crystal & functional & remark & distance to the closest Ir atom at the transition state for the easiest surface hop [Å] & adatom height at the transition state of the easiest hop, relative to the clean surface's outermost atom [Å] & atoms-in-molecules (AIM) charge at the saddle point of the minimum-barrier hop [e] & unsigned Hirshfeld spin moment of the adatom in the transition state for the easiest hop [μ_B] \\
\hline
single Ir adatom on Ir(111) with 25% of the surface-layer atoms replaced by Ti & r2SCAN+rVV10 & the added element's arrangement is assumed & 2.40 & 1.81 & -0.26 & 1.26 \\